Simulation summary

Ca-doped polar orthorhombic Hf0.5Zr0.5O2 (Pca2₁) with Ca on 6.25% of cation sites and charge-compensating vacancies on 3.12% of O sites, (001)-oriented film, ε = -2% (biaxial), one Hf15Zr15Ca2O62 special quasirandom structure, monodomain, x1 along the long cell axis, x3 along P referenced to fluorite by DFT-PBEsol (remark: not checked against measurements) -> stiffness tensor element c44 81 GPa, stiffness tensor element c55 79 GPa, stiffness tensor element c66 115 GPa
single In adatom on H-terminated Si(111) (one H per surface Si atom) by transition-state theory on PBEsol with r²SCAN+rVV10's prefactor (remark: the same calculation in r2SCAN+rVV10 missed its lab check on barriers; a lower site between the capping atoms may have been missed; only a scale, as the barrier is under 3 kT) -> per-path rate constant for hopping in the lowest-barrier direction at 250 °C 7.3e+10 s⁻¹, per-path rate constant for hopping in the lowest-barrier direction at 400 °C 1.3e+11 s⁻¹
amorphous oxide of In and Ga in the atomic ratio 1:1, O atom (bonded to 2 In and 1 Ga; 2.77 Å from the defect) at interstitial H (charge -1; as H on metal; nearest metals Ga at 1.6 Å, Ga at 2.5 Å, Ga at 2.5 Å, In at 2.9 Å and Ga at 3.2 Å) by LAK on r²SCAN geometries (remark: such values missed their lab check; a learned potential made the glass; usually not the lowest form at this charge) -> C_Q(¹⁷O) 5.27 MHz
hexagonal Zr (P63/mmc), Cu dissolved by RPBE on r²SCAN geometries (remark: the same calculation in r2SCAN missed its lab check on differences between solutes) -> activation energy for vacancy-mediated diffusion at equilibrium, referenced to the most stable site 2.73 eV
gaseous Mg(iPr-amd)2, name: bis(N,N'-diisopropylacetamidinato)magnesium by binary-encounter-Bethe (BEB) theory on Hartree-Fock orbitals with an ωB97M-V threshold (remark: not checked against measurements) -> maximum total ionisation cross section by electron impact 50.9 Å², electron energy at the ionization cross section maximum 76 eV
cubic Ge (Fd-3m), three-layer (111) twin lamella, both faces combined, in a supercell with a 59 Å repeat by DFT-r2SCAN (remark: not checked against measurements; a shift away from the gap comes only from the repetition) -> computed decrease in band gap 0.018 eV, valence band edge shift with respect to the perfect crystal 0.032 eV, CBM shift relative to the perfect crystal 0.013 eV
zinc blende Ge0.5Si0.5, rhenium incorporated on the germanium sublattice by DD-RSH-CAM -> most positive thermodynamically stable charge state 0.00 e, minimum stable charge state -1 e
Y (single atom) / free-standing pristine 1L 1H-TaS2, at the transition state for crossing the sheet by rev-vdW-DF2 -> out-of-plane distance from the centre plane of the sheet 0.27 Å, QTAIM charge of Y 1.75 e, atomic moment of yttrium by Hirshfeld analysis 0.00 μB, spin moment of the whole cell (N↑ − N↓) 0 μB, d_min(Y–S) 2.56 Å, d_min(Y–Ta) 3.18 Å
gas-phase ionizing electron–RuO2H2 collision yielding H + RuO2H⁺ + 2e with the ion in a rearranged structure by CCSD(T)//ωB97X-D3(BJ) (remark: not checked against measurements; some of this molecule's thresholds have a large triples correction) -> thermodynamic threshold (T = 0 K) 12.21 eV
a 4-layer stack of MoS2 in AbA CaC AcA CbC stacking, sites lettered from the bottom, anions in capitals by r²SCAN+rVV10 (remark: not checked against measurements) -> V_2 − V_1 (mean electrostatic potential at each layer's atoms, layers numbered from the bottom) 61.6 mV, sheet density of electrons donated by layer 1 to layer 2 above -1.78 ×10¹² cm⁻², V_3 − V_2 (mean electrostatic potential at each layer's atoms, layers numbered from the bottom) 0.0 mV, sheet density of electrons donated by layer 2 to layer 3 above 0.00 ×10¹² cm⁻², V_4 − V_3 (mean electrostatic potential at each layer's atoms, layers numbered from the bottom) -61.6 mV, sheet density of electrons donated by layer 3 to layer 4 above 1.78 ×10¹² cm⁻²
adsorbate-free Ru(0001), surface Ru atom (bonded to 9 Ru, and to Cl of the adsorbate; level with the adsorbate-free surface's top heavy atom; one of 9 alike) beside reacted GeCl4 (split into ClGe (on Ru) and 3 × Cl (on Ru)), surface coverage 0.99 nm⁻² by r²SCAN on r²SCAN+rVV10 geometries (remark: other products may be lower) -> Ru Bader charge (ground state) 0.12 e, Bader charge on core-ionised Ru, counting the hole's positive charge -0.17 e, highest minus lowest initial-state Ru 3d5/2 core-level shift (CLS) among like atoms 0.11 eV
hexagonal ZnO (P63mc), substitutional F on the O site at the (10-10) IDB*, charge state +1 by PBEsol on r²SCAN geometries (remark: not checked against measurements) -> segregation energy at the site closest to the fault plane (negative = bound) -0.150 eV